DFT results

Q: What does r2SCAN on HSE06 geometries give for Mg on Hf's site next to a vacancy of O in monoclinic HfO2 (P21/c) (charge +1, spin 1/2, on the O site with 3 Hf at a mean 2.08 Å, about C1 symmetry, nucleus: Hf with 7 O at 2.04 to 2.28 Å, 2.28 Å from the atom with the most spin) (remark: this charge is never the stable one; the isotropic part lacks core polarization)?
A: The ¹⁷⁷Hf isotropic hyperfine parameter a_iso is -15.8 MHz and the b(¹⁷⁷Hf) in A∥ = a + 2b is -0.29 MHz.